{"compound": "MoP", "space_group": "#156", "system": "As_P, -0.8% biaxial strain in the (0001) plane, 1/18 doping", "method": "DFT-PBEsol", "remark": "doubtful: it includes the strain energy of another functional's geometry", "substitution energy [eV]": 1.17}
{"compound": "ordered Sn0.5Ge0.5", "space_group": "#156", "system": "P_Ge (site 1 of 3), 1 out of 12", "method": "DFT-r2SCAN", "substitution energy [eV]": 0.31}
{"compound": "Al3S4", "space_group": "#141", "system": "Ga_Al (6-fold site), 1 out of 12", "method": "DFT-PBE", "remark": "doubtful: it includes the strain energy of another functional's geometry", "substitution energy [eV]": 0.59}
{"compound": "TiSn3S7Se", "space_group": "#8", "system": "Al_Sn (next to 6 S), 1 out of 6", "method": "SevenNet-l3i5 (machine-learned potential)", "substitution energy [eV]": -1.11}
{"compound": "Pd5InP", "space_group": "P4/mmm", "system": "S substituting for P, 1 in 4", "method": "DFT-r2SCAN", "substitution energy [eV]": 1.24}
{"compound": "CoCu2Al", "space_group": "#99", "system": "Pt_Cu (next to 2 Al, 4 Co and 8 Cu), 1 out of 16", "method": "PET-OMat-S (machine-learned potential)", "substitution energy [eV]": -0.46}
{"compound": "Pb2CuTeO6", "space_group": "#87", "system": "F_O (1-fold site), 1 out of 30", "method": "DFT-PBEsol", "remark": "doubtful", "substitution energy [eV]": -1.77}
{"compound": "ordered Ga0.5In0.5P", "space_group": "#12", "system": "Te_P, 1 out of 18", "method": "DFT-PBE", "substitution energy [eV]": -0.14}
{"compound": "ordered CsMgBr1.5I1.5", "space_group": "#187", "system": "Ag_Mg, 1 out of 6", "method": "DFT-PBE", "remark": "doubtful: it includes the strain energy of another functional's geometry", "substitution energy [eV]": 3.64}
{"compound": "NiTeSe", "space_group": "P3m1", "system": "Co substituting for Ni, 1 in 9", "method": "rSCAN", "remark": "doubtful: it includes the strain energy of another functional's geometry", "substitution energy [eV]": 0.02}
{"compound": "Lu4P2S3", "space_group": "#187", "system": "Si_P (site 2 of 2), 1 out of 6", "method": "DFT-PBE", "substitution energy [eV]": 1.64}
{"compound": "Ti2CN", "space_group": "R-3m", "system": "B substituting for C, 1 in 7", "method": "DFT (LDA)", "substitution energy [eV]": 0.99}
{"compound": "beta-BiI", "space_group": "#12", "system": "Te_I (site 2 of 2), 1 out of 12", "method": "PBE+D3(BJ)", "substitution energy [eV]": 1.17}
{"compound": "Ge", "space_group": "#206", "system": "As_Ge, 1 out of 32", "method": "MACE-MPA-0 (machine-learned potential)", "substitution energy [eV]": -0.17}
{"compound": "alpha-Pt2Si", "system": "Ge_Si, 1 out of 8", "method": "PET-OMAD-S (machine-learned potential)", "remark": "doubtful", "substitution energy [eV]": 1.08}
{"compound": "MnO", "space_group": "R-3m", "system": "Cl substituting for O, 1 in 14", "method": "DFT-PBEsol", "substitution energy [eV]": 3.28}
{"compound": "In3GaP4", "space_group": "Amm2", "system": "Sn substituting for In (site 2 of 2), 1 in 12", "method": "DFT-r2SCAN", "remark": "doubtful: it includes the strain energy of another functional's geometry", "substitution energy [eV]": 1.32}
{"compound": "wurtzite SiGe", "space_group": "P63mc", "system": "In substituting for Si, 1 in 18", "method": "PET-OMat-S (machine-learned potential)", "substitution energy [eV]": 0.76}
{"compound": "ordered Ge0.25Si0.75", "space_group": "#160", "system": "As_Ge, 1 out of 7", "method": "SCAN", "remark": "doubtful: it includes the strain energy of another functional's geometry", "substitution energy [eV]": 0.46}
{"compound": "MgGa3", "space_group": "#194", "system": "Cd_Mg, 1 out of 6", "method": "DFT-r2SCAN", "substitution energy [eV]": 0.80}
{"compound": "ScInAl2O6", "space_group": "#146", "system": "Y_Sc, 1 out of 4", "method": "MACE-MPA-0 (machine-learned potential)", "substitution energy [eV]": 0.12}
{"compound": "Y2Sc3In2N7", "space_group": "#44", "system": "Pb_In (site 1 of 2), 1 out of 4", "method": "DFT (LDA)", "remark": "doubtful: it includes the strain energy of another functional's geometry", "substitution energy [eV]": 2.00}
{"compound": "BaAl5O9", "space_group": "P63/mmc", "system": "C substituting for O (site 1 of 3), 1 in 18", "method": "MACE-MPA-0 (machine-learned potential)", "substitution energy [eV]": 8.02}
{"compound": "NaSrIn3P4", "space_group": "#215", "system": "Mg_Na, 1 out of 4", "method": "r2SCAN+rVV10+SOC", "remark": "doubtful: it includes the strain energy of another functional's geometry", "substitution energy [eV]": -0.74}
{"compound": "ordered Mg0.5Zn0.5S0.75Te0.25", "space_group": "#38", "system": "Ga_Zn, 1 out of 8", "method": "TPSS", "remark": "doubtful: it includes the strain energy of another functional's geometry", "substitution energy [eV]": 1.18}
{"compound": "Ge3Si", "space_group": "P-4m2", "system": "Al substituting for Si, 1 in 8", "method": "DFT-PBE", "remark": "doubtful", "substitution energy [eV]": 0.13}
{"compound": "HfSTe", "space_group": "#156", "system": "As_S, 1 out of 9", "method": "optB88-vdW", "substitution energy [eV]": 1.92}
{"compound": "AuLi3", "space_group": "Fm-3m", "system": "Pt substituting for Au, 1 in 8", "method": "DFT-PBE", "substitution energy [eV]": -0.02}
{"compound": "Ta6CN2", "space_group": "#162", "system": "S_N, 1 out of 6", "method": "DFT-PBEsol", "remark": "doubtful: it includes the strain energy of another functional's geometry", "substitution energy [eV]": 3.32}
{"compound": "Mo6PtAl", "space_group": "#200", "system": "Ag_Pt, 1 out of 4", "method": "PET-OMAD-S (machine-learned potential)", "substitution energy [eV]": 2.30}
{"compound": "ordered CuGa0.5Al0.5O2", "space_group": "#164", "system": "Cd_Ga, 1 out of 4", "method": "DFT-r2SCAN", "remark": "doubtful: it includes the strain energy of another functional's geometry", "substitution energy [eV]": 4.10}
{"compound": "ordered Ge2PBr0.5Cl0.5", "system": "Se_Cl in a sheet, 1 out of 4", "method": "MACE-MPA-0 (machine-learned potential)", "substitution energy [eV]": 0.75}